Simulation summary

KBaBi2O6 in I-42m, start: PBEsol / G0W0@PBEsol / quasiparticle weight Z at the Fermi level by G0W0 from PBEsol 0.66 / narrowing of the bands at the Fermi level by G0W0 from PBEsol -32 % / occupied bandwidth by G0W0 from PBEsol 13.94 eV
RbHfSe2 in P-3m1, start: PBEsol / G0W0@PBEsol / quasiparticle weight Z at the Fermi level by G0W0 from PBEsol 0.649 / narrowing of the bands at the Fermi level by G0W0 from PBEsol -2 % / occupied bandwidth by G0W0 from PBEsol 0.84 eV
Bi2O2(BO3) in Cmc21, start: PBEsol / G0W0@PBEsol / quasiparticle weight Z at the Fermi level by G0W0 from PBEsol 0.569 / narrowing of the bands at the Fermi level by G0W0 from PBEsol -6 % / occupied bandwidth by G0W0 from PBEsol 7.01 eV